Simulation summary

* CuAgTi2 in P4mm, #99: DFT-PBEsol a 3.158 angstrom, lattice constant c 6.070 angstrom, density ρ 7.330 g cm⁻³, average nearest-neighbour interatomic distance 2.662 angstrom, minimum first-shell distance around Ag 2.674 angstrom, longest Ag bond length in the first coordination shell 3.241 angstrom
* FeCoPtNi in Pmm2, -0.8% uniaxial strain along [010]: DFT-PBEsol a 2.618 angstrom, lattice parameter b 3.478 angstrom, lattice constant c 5.236 angstrom, density ρ 12.84 g cm⁻³, average nearest-neighbour interatomic distance 2.497 angstrom, minimum first-shell distance around Fe 2.492 angstrom
* Au2AgN in P4/mmm, #123: DFT-PBEsol (remark: doubtful) a 4.186 angstrom, minimum first-shell distance around N 2.093 angstrom
* MoW2NbSe8 in Pmm2, #25, uniaxially strained by -2% along [001]: rev-vdW-DF2 a 3.358 angstrom, lattice parameter b 12.97 angstrom, lattice constant c 5.673 angstrom, density ρ 7.987 g cm⁻³, average nearest-neighbour interatomic distance 2.540 angstrom, minimum first-shell distance around Se 2.529 angstrom
* Cr2O3 in R-3c, +0.5% biaxial strain in the (0001) plane: DFT-PBEsol a 4.878 angstrom, lattice constant c 13.67 angstrom, density ρ 5.375 g cm⁻³, average nearest-neighbour interatomic distance 1.945 angstrom, minimum first-shell distance around O 1.945 angstrom, longest O bond length in the first coordination shell 2.002 angstrom; vs experiment: unstrained Cr2O3 (Fe2O3 type, R-3c): density = 5.215 g/cm³; unstrained Cr2O3 (hexagonal, R-3c): a = 4.954, c = 13.584 Å
* AuCuSn2 in Imm2, -1% biaxial strain in the (010) plane: DFT-PBEsol a 4.185 angstrom, lattice parameter b 21.27 angstrom, lattice constant c 7.276 angstrom, density ρ 10.21 g cm⁻³, average nearest-neighbour interatomic distance 2.656 angstrom, minimum first-shell distance around Au 2.648 angstrom
* Bi4Si3O12 in I-43d, #220: DFT-PBEsol a 10.28 angstrom, density ρ 6.805 g cm⁻³, average nearest-neighbour interatomic distance 1.757 angstrom, minimum first-shell distance around Bi 2.193 angstrom, longest Bi bond length in the first coordination shell 2.193 angstrom; vs experiment: a = 10.294 Å (eulytite), density = 6.6 g/cm³ (eulytite)
* TiSi2O6 in C222, #21, pressure: 6 GPa: DFT-PBEsol a 5.067 angstrom, lattice parameter b 9.191 angstrom, lattice constant c 5.770 angstrom, density ρ 2.472 g cm⁻³, average nearest-neighbour interatomic distance 1.625 angstrom, minimum first-shell distance around Si 1.600 angstrom